DFT results

| compound | case | theory | remark | result |
|---|---|---|---|---|
| clean Ru(0001) | band of the symmetric stretch of H bonded to Ru and Si (mixed with the antisymmetric stretch of H bonded to Ru and Si; 2 modes per cell) at the reacting site before the step Cl* + SiH3* → SiH3Cl (earlier: SiH3Cl dissociates at its bond to Cl), computational cell 1.0 nm² in area | r2SCAN+rVV10 | - | fraction of the band's vibrational character from the assigned motion 69 % |
| hydroxylated monoclinic HfO$_{2}$(-111) slab carrying 2.3 bridging and 2.3 terminal OH groups per square nanometer | band of the rock of CH3 bonded to Si (the 3rd highest in wavenumber of 3 such; one mode per cell) at the reacting site after the step O-H* + SiMe3Cl → O-SiMe3* + HCl, computational cell 1.3 nm² in area | GGA-PBEsol | such values missed their lab check in r2SCAN+rVV10; the product may have lower forms | harmonic vibrational frequency 643 cm^-1 |